DFT results

1. methylated amorphous SiO2 (a model of SiOCH), with 2.8 Si-CH3 and 1.4 OH per nm², carrying the product of O-H* + RuCp2 → O-Ru(C5H5)* + CpH, reaction Ru(C5H5)* + H2 → RuH* + CpH, surface cell area 1.45 nm², p = 10 Pa: transition-state theory on ωB97M-V//r²SCAN+rVV10 (remark: not checked against measurements; a lower path may exist; a spin crossing wasn't calculated; its electronic state is in doubt; one patch of a glass that a learned potential made; the product can fall back, so it assumes a further step that takes 1 s; the slab may have a lower form; with estimated vibrations) log10 of the site-normalized net reaction rate in s⁻¹ at 150 °C, with competing channels neglected -13.6, log10 of the site-normalized net reaction rate in s⁻¹ at 250 °C, with competing channels neglected -13.1, log10 of the site-normalized net reaction rate in s⁻¹ at 350 °C, with competing channels neglected -12.8, log10 of the site-normalized net reaction rate in s⁻¹ at 450 °C, with competing channels neglected -11.6
2. NH2/NH-terminated amorphous Si3N4 (4.3 NH2/nm², 4.3 NH/nm²), reaction [C8H17O3P]H* + RuO4 → [C8H17O3P]ORuO2(OH)* at a full inhibitor layer of octylphosphonic acid (bound by OctPO3H2 + NH2* → PC8H18O3* + NH3; 4.3 per nm²), less one molecule per cell,, surface cell area 1.16 nm², p = 10 Pa: transition-state theory on r²SCAN+rVV10 (remark: not checked against measurements; an unconfirmed saddle; its edge-sharing tetrahedra may be unusually reactive; one patch of a glass that a learned potential made; the reference layer relaxed to a lower form; the slab has a lower form; with estimated vibrations) log10 of the site-normalized net reaction rate in s⁻¹ at 150 °C, with competing channels neglected -6.5, log10 of the site-normalized net reaction rate in s⁻¹ at 250 °C, with competing channels neglected -5.2, log10 of the site-normalized net reaction rate in s⁻¹ at 350 °C, with competing channels neglected -4.3